{"compound": "MoSi2", "space_group": "I4/mmm", "system": "0.2 at.% excess Si", "method": "PBEsol + transition-state theory with r2SCAN vibrations", "remark": "the same calculation in r2SCAN missed its lab check on diffusion in compounds; a lower path may exist; may not be converged with the cell's size", "E_a(Mo, ∥ c, 300 °C) for net transport, non-tracer [eV]": 6.43, "log10 D_Mo (cm²/s) at 100 °C, ∥ c, net transport, not tracer": -89.2, "log10 D_Mo (cm²/s) at 300 °C, ∥ c, net transport, not tracer": -58.8, "log10 D_Mo (cm²/s) at 400 °C, ∥ c, net transport, not tracer": -50.4}